With r2SCAN+rVV10, we obtain for BeHgTe2 (Pmc21) a one-dimensional r.m.s. amplitude of vibration of mercury atoms at 298 K of 0.150 angstrom, a one-dimensional r.m.s. amplitude of vibration of beryllium atoms at 298 K of 0.123 angstrom and a one-dimensional r.m.s. amplitude of vibration of tellurium atoms at 298 K of 0.111 angstrom. Calculations on NbSb3P6O24 (R3) with r2SCAN (remark: signs depend on the cell's orientation) yield a linear electro-optic coefficient r11 of -0.96 pm/V, a linear electro-optic coefficient r41 of 0.83 pm/V, a linear electro-optic coefficient r51 of -0.73 pm/V, a linear electro-optic coefficient r33 of 0.53 pm/V, a linear electro-optic coefficient r13 of 0.29 pm/V and a linear electro-optic coefficient r22 of 0.22 pm/V.